First-principles data

Formula & Symmetry & Functional & Absorption of a small sphere in water (400 to 700 nm) [μm²/μm³] & Absorption of a small sphere in water (700 to 1350 nm) [μm²/μm³] \\
\hline
Cu2ZrGa & Fm-3m & r2SCAN meta-GGA & 13 & 7.9 \\
Mg3Au5 & Cmmm & r2SCAN meta-GGA & 17 & 2.4 \\